When CH3N(CH)CH3 adsorbed on Ir(111) is calculated with RPBE//rev-vdW-DF2 (remark: the same calculation in rev-vdW-DF2 missed its lab check), the formation energy E_f with respect to gaseous CH4, NH3 and H2 is 3.41 eV.
We ran r²SCAN+rVV10 on RuO4(ads) on clean W(110) (coverage 0.88 per nm², intact) (remark: this method missed its lab check; partly dissociated, with a bond stretched by over 18%; at best metastable, as a reacted form is lower in r2SCAN+rVV10) and found that its Ead (negative values indicate attraction to the surface) is -8.20 eV.
We ran HSE06 on r²SCAN+rVV10 geometries on wurtzite AlN containing 33.3 at.% scandium relative to total cations ((0001) film at +2% biaxial strain, one quasi-random Al32Sc16N48 cell, uniform polarization reversal through the layered hexagonal structure) (remark: not checked against measurements) and found that its ferroelectric switching barrier is 112.1 meV per formula unit.
When Rh on Ru's site in amorphous Ru50Ta50 (mean over sites) is calculated with PBEsol on r²SCAN geometries (remark: not checked against measurements; a learned potential made the glass; only 2 sites gave a value; sites were chosen for an easy hop of the host's atom), the impurity–vacancy binding energy with a neighboring V_Ru (positive values mean attraction) is 0.10 eV and the Em (hop into adjacent Ru vacancy) is 0.70 eV.
We ran RPBE//rev-vdW-DF2 on Al(C2H5)F2 adsorbed on Al-terminated RuAl(100) (remark: the same calculation in rev-vdW-DF2 missed its lab check) and found that its adsorption energy, with more negative values meaning stronger binding is -1.71 eV and its energy of formation from Al(s), CH4(g), HF(g) and H2(g) is -2.65 eV.
We ran B2GP-PLYP-D3(BJ)//ωB97X-D3(BJ) on the gas-phase dissociative ionization e⁻ + Mo(C4H6)(CO)3 → Mo(CO)3⁺ + 1,3-C4H6 + 2 e⁻ (ligand: butadiene) (remark: not checked against measurements) and found that its thermochemical reaction threshold ΔE(0 K) is 10.71 eV.
When a surface Rh atom (bonded to 9 Rh, and to Cl of the adsorbate; level with the adsorbate-free surface's top heavy atom; one of 10 alike) beside reacted GeCl4 (split into Ge (on Rh) and 4 × Cl (on Rh)) on bare Rh(111) (coverage 1.01 per nm²) is calculated with PBEsol ΔSCF on r²SCAN+rVV10 geometries (remark: its lab check passed, but had no case like this; other products may be lower), the Rh 3d5/2 core-electron binding energy (CEBE) from EF on a scale anchored to one measured line is 306.98 eV and the Rh 3d5/2 binding energy shift relative to the substrate peak is -0.24 eV.
When the reaction APTES → SiC9H23NO3(H)* (in which the surface's O-H bond parts, with what it took from the surface in brackets; APTES = (3-aminopropyl)triethoxysilane) on a-SiO2 slab with 4.1 surface OH per nm² (1.45 nm² cell, gas at 10 Pa) is calculated with transition-state theory on HSE06-D3(BJ)//r²SCAN+rVV10 (remark: r2SCAN+rVV10 missed its lab check on sticking probabilities; no saddle was found; one patch of a glass that a learned potential made; the product can fall back, so it assumes a further step that takes 1 s; the slab has a lower form), the log10 of the site-normalized net reaction rate in s⁻¹ at 150 °C, with competing channels neglected is 4.2, the log10 of the site-normalized net reaction rate in s⁻¹ at 250 °C, with competing channels neglected is 0.9, the log10 of the site-normalized net reaction rate in s⁻¹ at 350 °C, with competing channels neglected is -2.1 and the log10 of the site-normalized net reaction rate in s⁻¹ at 450 °C, with competing channels neglected is -4.2.
When the aqueous half-reaction [MoO2F3(H2O)]⁻ + e⁻ ⇌ [MoOF3(OH)2]²⁻ is calculated with ωB97M-V/C-PCM//B3LYP-D4 with no outer waters and a literature proton hydration energy (remark: the same calculation in ωB97M-V/SMD missed its lab check), the standard reduction potential on the SHE scale is -0.37 V.
When one Ni atom on free-standing monolayer 1H-MoSe2 with one Se vacancy in the upper face is calculated with HSE06+rVV10 on r²SCAN+rVV10 geometries (remark: not checked against measurements), the permeation barrier through the sheet from the upper side, relative to the adsorption site where the atom lands is 2.71 eV and the bottom-to-top penetration barrier (Eb) from the as-landed adsorbed state is 1.03 eV.
When gaseous Ti(NH2)3 (name: triamidotitanium) is calculated with ωB97M-V//ωB97X-D3(BJ) (remark: not checked against measurements), the IE_v is 6.68 eV and the adiabatic ionisation energy is 6.49 eV.
We ran LC-ωPBE-D3(BJ)/SMD//B3LYP-D4 on the aqueous oxidation of the Si-Ge bond of SiH2(OH)-GeH3 (a cluster model of SiGe) by H2O2 (3 further explicit waters, etchant at 1 mol/L, multistep oxidation) (remark: this method missed its lab check) and found that its complexation free energy at 25 °C (reactant complex minus separated reactants) is 26.3 kJ/mol, its G(first intermediate, adduct) − G(separated reactants) at 25 °C is 92.3 kJ/mol, its ΔG of the second intermediate vs. separated reactants (adduct, 25 °C) is 41.4 kJ/mol, its Gibbs energy of the third transition state relative to the separated reactants (Ge-O forms, Si-Ge breaks, O-O breaks and H transfer, 25 °C) is 108.4 kJ/mol and its free energy of the product complex with respect to the isolated reactants at 25 °C is -437.6 kJ/mol.